* Lu2 O6 Te1 [No. 18]: HSE06 calculated band gap 5.09 eV
* Ca1 Cl3 Tl1 [No. 62]: r2SCAN+rVV10 calculated band gap 4.78 eV